Simulation summary

* Sc4Co3Zn (space group P4/mmm), In substituting for Zn, 1 in 4: PBEsol (remark: doubtful: two programs disagree under PBEsol) net magnetic moment of the simulation cell (spin only) 2.703 μB
* K2CuIrH6 (space group P-3m1), neutral Ir vacancy, 60-atom cell: MS-B86bl net magnetic moment of the simulation cell (spin only) 1 μB, largest single-site spin moment (m_max) 0.188 μB
* Ba3Zr2TiO9 (space group P-3m1, trigonal), V_O⁰ (next to 2 Zr), cell size N_atoms = 30: PBEsol (remark: doubtful) net magnetic moment of the simulation cell (spin only) 0.188 μB, largest single-site spin moment (m_max) 0.013 μB
* TaMoSe2Te2 (space group P3m1), Sb substituting for Te (site 1 of 4), 1 in 12: HISS (remark: doubtful) net magnetic moment of the simulation cell (spin only) 6.517 μB, largest single-site spin moment (m_max) 0.635 μB
* Ba2FeTaO6 (space group P4/mmm, tetragonal), S_O (next to 2 Ta), 1-in-24 replacement: HSE06 (remark: not the ground state; doubtful) net magnetic moment of the simulation cell (spin only) 20 μB
* Fe2Zn2OTe3 (space group P2221), neutral Fe vacancy, 32-atom cell: HSE06 net magnetic moment of the simulation cell (spin only) 3.337 μB, largest single-site spin moment (m_max) 3.352 μB
* SrCa5S6 (space group C2/m, monoclinic), Bi_S (site 1 of 2), 1-in-18 replacement: SCAN+rVV10 net magnetic moment of the simulation cell (spin only) 1 μB
* MnSb2O6 (space group P-31m, trigonal), Mn_i⁰, cell size N_atoms = 27: WC net magnetic moment of the simulation cell (spin only) 20 μB, largest single-site spin moment (m_max) 4.516 μB
* zinc-blende HgSe, Ir_Hg, 1-in-16 replacement: M08-HX (remark: doubtful) net magnetic moment of the simulation cell (spin only) 3 μB, largest single-site spin moment (m_max) 1.841 μB
* clinopyroxene NaInGe2O6, Na_In⁰, cell size N_atoms = 40: PBEsol net magnetic moment of the simulation cell (spin only) 2 μB, largest single-site spin moment (m_max) 0.373 μB
* ordered Mg0.5Cd0.5I2 (space group R-3m, rhombohedral), In_Cd, 1-in-4 replacement: r2SCAN+rVV10 (remark: doubtful: the moment doesn't fit the electron count, so bands are partly filled on this k-mesh) net magnetic moment of the simulation cell (spin only) 0.571 μB, largest single-site spin moment (m_max) 0.186 μB
* Cs2CaSe2 (space group C2/c), P substituting for Se, 1 in 12: LDA net magnetic moment of the simulation cell (spin only) 1 μB, largest single-site spin moment (m_max) 0.810 μB
* TlTaF6 (space group R-3m), neutral F vacancy, 24-atom cell: PBEsol net magnetic moment of the simulation cell (spin only) 0.999 μB, largest single-site spin moment (m_max) 0.454 μB
* zinc-blende CdS, Si_S, 1-in-16 replacement: OFR2 net magnetic moment of the simulation cell (spin only) 2 μB, largest single-site spin moment (m_max) 0.361 μB
* Mg3Cd2Zn3O8 (space group Cm), neutral Zn vacancy (site 2 of 3), 32-atom cell: LDA (remark: doubtful: the moment doesn't fit the electron count, so bands are partly filled on this k-mesh) net magnetic moment of the simulation cell (spin only) 1.805 μB, largest single-site spin moment (m_max) 0.384 μB
* spinel Mg2SiO4, Rh_Mg, 1-in-8 replacement: r2SCAN+D3(BJ)-ATM net magnetic moment of the simulation cell (spin only) 1 μB, largest single-site spin moment (m_max) 0.737 μB
* CaFe2BiO6 (space group R3), Mn substituting for Fe (site 2 of 2), 25% Mn: HSEsol net magnetic moment of the simulation cell (spin only) 17 μB, largest single-site spin moment (m_max) 4.022 μB
* V2WMoS8 (space group P-6m2), neutral Mo-on-V antisite, 36-atom cell: HSE03 net magnetic moment of the simulation cell (spin only) 4.904 μB, largest single-site spin moment (m_max) 1.080 μB
* Rb2KTeH (space group P4/mmm, tetragonal), V_H⁰, cell size N_atoms = 40: vdW-DF-cx net magnetic moment of the simulation cell (spin only) 1 μB, largest single-site spin moment (m_max) 0.158 μB
* alpha-quartz SiO2 (space group P3221, trigonal), Li_Si, with 4.17% lithium: r²SCAN net magnetic moment of the simulation cell (spin only) 3 μB, largest single-site spin moment (m_max) 0.672 μB
* Cs2LuAgCl6 (space group Fm-3m, cubic), V_Lu⁰, cell size N_atoms = 40: PBEsol (remark: doubtful: the moment doesn't fit the electron count, so bands are partly filled on this k-mesh) net magnetic moment of the simulation cell (spin only) 0.829 μB, largest single-site spin moment (m_max) 0.096 μB
* Nb2FePtSn2 (space group I-42d), neutral Nb vacancy, 24-atom cell: MS1 net magnetic moment of the simulation cell (spin only) 5 μB, largest single-site spin moment (m_max) 1.814 μB
* orthorhombic CaGeO3 perovskite, Zn_Ge, 1-in-8 replacement: LDA (remark: doubtful: the moment doesn't fit the electron count, so bands are partly filled on this k-mesh) net magnetic moment of the simulation cell (spin only) 1.86 μB, largest single-site spin moment (m_max) 0.186 μB
* Ba3NiO4 (space group R-3c, rhombohedral), Lu_Ba, 1-in-12 replacement: PBEsol net magnetic moment of the simulation cell (spin only) 7 μB, largest single-site spin moment (m_max) 1.213 μB